Computed values

HSE06 with spin-orbit coupling gives Bi₃InSe₆ (space group R3m, No. 160) a coefficient of the k-linear term in the conduction-band-edge spin splitting calculated with HSE06 of 2.39 eV Å, an overall weight of one spin axis in the CB-edge spin texture with the HSE06 hybrid functional of 50 %, a difference between the minimum direct gap and the fundamental gap (HSE06+SOC) of 0.00 eV, a HSE06 overall share of valence-band-edge spins along a single axis of 50 %, a valence-band-edge valley splitting calculated with HSE06 of 0.000 meV and a Rashba-like share of the spin pattern at the bottom of the conduction band (HSE06 hybrid functional) of 100 %.

HSE06 with spin-orbit coupling predicts that CuAu-ordered Ga₀.₅Al₀.₅As has a coefficient of the k-linear term in the conduction-band-edge spin splitting calculated with HSE06 of 0.10 eV Å, an overall weight of one spin axis in the CB-edge spin texture with the HSE06 hybrid functional of 50 %, a difference between the minimum direct gap and the fundamental gap (HSE06+SOC) of 0.10 eV, a valence-band-edge valley splitting calculated with HSE06 of 0.000 meV, a Rashba-like share of the spin pattern at the bottom of the conduction band (HSE06 hybrid functional) of 100 % and a HSE06 Rashba fraction of the VBM spin texture of 0.00 %.

HSE06 with spin-orbit coupling gives ZnInAsTe (space group R3m, No. 160) a coefficient of the k-linear term in the conduction-band-edge spin splitting calculated with HSE06 of 0.449 eV Å, an overall weight of one spin axis in the CB-edge spin texture with the HSE06 hybrid functional of 50 %, a difference between the minimum direct gap and the fundamental gap (HSE06+SOC) of 0.00 eV, a valence-band-edge valley splitting calculated with HSE06 of 0.000 meV, a Rashba-like share of the spin pattern at the bottom of the conduction band (HSE06 hybrid functional) of 100 % and a HSE06 Rashba fraction of the VBM spin texture of 0.00 %.